CsH7 [P213]; r2SCAN; net magnetization: 0.00 μ_B/atom
LiMoF4 [Cmmm]; HSE06; net magnetization: 0.00 μ_B/atom
Be₁₅B₂C₇ [R3m]; r2SCAN; net magnetization: 0.00 μ_B/atom
Gd₆S₁₁ [Pm]; PBE; net magnetization: 0.00 μ_B/atom
CdB₂O₄ (cadmium metaborate) [Ama2]; r2SCAN; net magnetization: 0.00 μ_B/atom
Ti₂ThN₄ [Cmmm]; r2SCAN; net magnetization: 0.00 μ_B/atom
Co₃Mn₅As₄ [Pm]; r2SCAN; net magnetization: 0.84 μ_B/atom
NbCu₂LiSe₄ [I4̄]; r2SCAN+rVV10; net magnetization: 0.00 μ_B/atom
Zr2Ni2AlSb [P-4m2]; PBE; net magnetization: 0.00 μ_B/atom
Bi₄Ni₃Ac₃ [I4̄3d]; r2SCAN (remark: the magnetic order is undecided); net magnetization: 0.05 μ_B/atom
Li₅SiN₃ [Imm2]; r2SCAN; net magnetization: 0.00 μ_B/atom
MgAl₂S₄ (magnesium thioaluminate) [Pc]; r2SCANh; net magnetization: 0.00 μ_B/atom
Na7V2O2Cl9 [Immm]; r2SCAN+U+rVV10; net magnetization: 0.00 μ_B/atom
La₄Si₂Bi [Cc]; r2SCAN; net magnetization: 0.00 μ_B/atom
Ti2Ta3Pt3 [P63/mcm]; r2SCAN (remark: the magnetic order is undecided); net magnetization: 0.20 μ_B/atom
FeAuC₃N₃ [Cm]; r2SCAN; net magnetization: 0.25 μ_B/atom